PBE predicts that a sheet of TaSnSe4 (C2/m) (2 layers) has a DOS within ~0.2 eV of E<sub>F</sub> of 0.278 states/eV per atom.